[GGA-PBEsol] orthorhombic Ca2Mg2CuSe5 (Imm2, no. 44): cell volume per atom = 21.6 Å^3/atom